Calculated properties

Task: estimate the PET-OMAD-S (machine-learned potential) result for Ag2HgSiTe4 in I-42m.
Answer: bulk modulus K 45 GPa

Q: What does DFT-LDA give for wurtzite BP?
A: The bulk modulus K is 177 GPa.
Measurements on BP (F-43m) find a bulk modulus of 173 GPa.

Q: What does GFN1-xTB (tight binding) give for ordered Ge₀.₈₇₅Si₀.₁₂₅ in P3m1?
A: The bulk modulus K is 69 GPa.

Task: estimate the SevenNet-0 (machine-learned potential) result for ordered Sn₀.₃Si₀.₇ in Imm2.
Answer: bulk modulus K 65 GPa

Q: What does DFT (PBE) give for YAlN₂ in R-3m?
A: The bulk modulus K is 186 GPa.

Q: What does PET-OMat-S (machine-learned potential) give for Cu₃AsSe₃S in R3m?
A: The bulk modulus K is 30 GPa.

Task: estimate the SevenNet-0 (machine-learned potential) result for IrCu5 in C2/m.
Answer: bulk modulus K 165 GPa

Task: estimate the DFT (PBE) result for hcp Rb in P63/mmc.
Answer: bulk modulus K 3 GPa
As measured, Rb (Im-3m) has a bulk modulus of 3.06 GPa.